amorphous InGaZnO4, O atom (bonded to 1 In, 1 Ga and 1 Zn; 2.81 Å from the defect) at interstitial H (charge -1; as H on metal; nearest metals In at 1.9 Å, In at 2.0 Å, Ga at 3.2 Å, Ga at 3.3 Å and Ga at 3.4 Å) by r2SCAN (remark: such values missed their lab check; a learned potential made the glass; usually not the lowest form at this charge; includes a lasting rearrangement of the glass) -> ¹⁷O quadrupolar coupling constant C_Q 4.84 MHz, EFG tensor asymmetry 0.19